We ran PBEsol on Ba$_2$F$_2$IBr (P2$_1$/m) (superlattice, 2/2 stacking) and found that its mean nearest-neighbour (NN) distance of iodine for a coordination number of 18 is 3.886 Å and its mean nearest-neighbour (NN) distance of bromine for a coordination number of 18 is 3.850 Å.